1. SiO2 with a Sr3Pt metal gate: DFT (r2SCAN) (remark: a learned potential made the glass) WF_eff 2.892 eV, work function Φ of the detached electrode 2.566 eV
2. Si3N4(10-10) (P31c) on a MgAl2O4(110) (Fd-3m) substrate: r²SCAN+rVV10 with HSE06 band edges VBO (Si3N4 relative to MgAl2O4) 1.91 eV, CBO (Si3N4 relative to MgAl2O4) 0.78 eV
3. TaN(100) (Fm-3m)/GdGaO3(001) (Pnma): r²SCAN+rVV10 closest atomic contact across the interface 2.06 Å, interfacial dipole -0.22 eV
4. amorphous Ge0.7Hf0.3O2 on GaN: r²SCAN with hybrid band edges (remark: a learned potential made the glass) VBO (GaN relative to Ge0.7Hf0.3O2) 1.935 eV
5. LaS(100) (Fm-3m)/IrO2(110) (P4_2/mnm): r²SCAN+rVV10 W_sep 3.35 J m-2, closest atomic contact across the interface 2.27 Å, junction contact potential -3.93 eV
6. interface between Pt3Sn(111) and CaSnO3(001): r²SCAN+rVV10 (remark: this method failed a lab check: a work of adhesion's change between two substrates) W_sep 1.37 J m-2, work of adhesion (capped at twice the metal surface energy) 1.37 J m-2, wetting angle 102 deg
7. 1L-MoSe2–Si0.6Y0.4O1.8 interface: dielectric-dependent PBE0 (remark: a learned potential made the glass; this method failed its lab check) theoretical band-gap energy of the gate insulator 7.609 eV
8. SiGe3–Ti0.7Al0.3O1.85 interface: r²SCAN with hybrid band edges (remark: a learned potential made the glass; this method failed its lab check) CBO (Ti0.7Al0.3O1.85 relative to SiGe3) 0.985 eV, VBO (SiGe3 relative to Ti0.7Al0.3O1.85) 3.488 eV
9. Zr5Ge3 on InGaP2(110): DFT (r2SCAN) γ_int -0.10 J m-2
10. NdCd(111) (Pm-3m)/Tl(0001) (P6_3/mmc): r²SCAN+rVV10 W_sep 1.75 J m-2, closest atomic contact across the interface 3.08 Å, junction contact potential -1.14 eV
11. I-4 Ni3P(110) on Pbca PdSe2(001): r²SCAN+rVV10 closest atomic contact across the interface 2.24 Å, interfacial dipole 0.13 eV
12. Li2PdO2(001) (Immm) on a PbSe(111) (Fm-3m) substrate: r²SCAN+rVV10 with HSE06 band edges VBO (Li2PdO2 relative to PbSe) -1.43 eV